Computed values

WCo4Rh4 (space group Cm, no. 8) | r²SCAN | magnetic moment per atom: 0.99 Bohr magnetons per atom
MnPd4Cu2Ni2 (space group Imm2) | PBEsol | magnetic moment per atom: 0.58 Bohr magnetons per atom
americium(III) chloride (AmCl3) (space group P6_3/m, no. 176) | HSE03 | magnetic moment per atom: 1.50 Bohr magnetons per atom
B2 zirconium cobalt(110), 6.7 Å film | PBEsol+SOC (remark: not the ground state) | magnetic moment per atom: 0.04 Bohr magnetons per atom